MnPtSeS3 (Pm) by HSE06 (remark: not the ground state) => net magnetization 0.50 μ_B/atom